First-principles data

- reaction SiC* → C* + Si* on Si-terminated MnP-type RhSi(011) (axes b < a < c): harmonic transition-state theory on RPBE//rev-vdW-DF2 300 °C reverse rate constant per site at unit coverages, log10(k/s⁻¹) 9.3
- NH adsorbed on Al/Sc-terminated Al3Sc(111): rev-vdW-DF2 d<sub>min</sub>(N–Al), adsorbate N to surface Al 1.93 Å, d<sub>min</sub>(N–Sc), adsorbate N to surface Sc 2.11 Å, d_N–H of the adsorbed species 1.03 Å
- diamond-cubic germanium [Fd-3m], nearest-neighbor C<sub>Ge</sub>–Vac<sub>Ge</sub> pair, total magnetic moment 1 μB for q = -1 and 2 μB for q = -2: HISS (remark: the spin is unsure; from an extrapolated curve; such barriers missed their lab check, and real ones can be far lower) classical e⁻ capture barrier (CCD curve crossing, q<sub>initial</sub> = -1) 0.25 eV
- La/Ta co-doped tetragonal ZrO<sub>2</sub> (P42/nmc) with 6.25% La and 6.25% Ta on the cation sites, ε<sub>xx</sub> = ε<sub>yy</sub> = -2% referred to the polar phase's (001) plane, this phase's own lowest-energy orientation, one SQS realization, Zr<sub>28</sub>La<sub>2</sub>Ta<sub>2</sub>O<sub>64</sub>: DFT (PBEsol) (remark: not checked against measurements) average ion-clamped dielectric constant ε<sub>∞</sub> 5.57
- interstitial H near the interface of nitrided SiO2 on 4H-SiC(11-20), 3.8 Å into the amorphous SiO2 from interface 2, bonded to 1 N at charge +1, bonded to 1 Si at charge -1: hybrid DFT (HSE06) (remark: one site in one model; its depth differs with its charge) net magnetic moment (spin only) in charge state +1 0.00 Bohr magnetons, shortest bond length of the H atom, to N, charge state +1 1.028 Å, intrinsic atomic orbital (IAO) partial charge of H in charge state +1 0.33 e
- gaseous SOBr, name: bromooxosulfur: ωB97X-D3(BJ) distance between S and O 1.464 Å, distance between S and Br 2.205 Å, Br–S–O interatomic angle 109 degrees
- amorphous InGaZnO_x (In/Ga/Zn molar ratio 3/2/1), In atom (neighbours O at 2.03, 2.12, 2.13, 2.18 and 2.29 Å; nearest metal Ga at 3.13 Å; 4.57 Å from the defect) at an O vacancy holding one H (charge 0; as H on metal; the missing O was bonded to 2 In and 1 Ga; nearest metals Ga at 1.9 Å, In at 2.0 Å, In at 2.3 Å, Ga at 3.3 Å and Zn at 3.4 Å): HSE06 on r2SCAN geometries (remark: not checked against measurements; a learned potential made the glass; it may ionize in a larger cell; this method's Ga and In couplings were 30 to 70% too small in two measured radicals; the isotropic part lacks core polarization; this form is never the stable one in HSE06) A<sub>iso</sub>(¹¹⁵In) 87.0 MHz, smallest-magnitude principal value of the ¹¹⁵In hyperfine tensor 84.0 MHz, A<sub>mid</sub>(¹¹⁵In) (hyperfine principal value of intermediate magnitude) 85.0 MHz, ¹¹⁵In hyperfine interaction along the principal axis of strongest coupling 93.0 MHz
- clean (0001) surface of ruthenium, RuO4 adsorbed on a full inhibitor layer of thiophene (bound by thiophene → C4H4S*; 2.5 per nm²), in-plane cell area 1.57 nm²: r2SCAN+rVV10 (remark: not checked against measurements) adsorption energy for molecular (undissociated) adsorption, negative if favourable -3.00 eV